[WC] Ge1 Li2 Pb1 S2 Se2 in Fmm2, No. 42: E_f = -0.82 eV atom⁻¹
[PET-OMAD-S (machine-learned potential)] In1 Sc1 Se2 in R-3m, No. 166: E_f = -1.19 eV atom⁻¹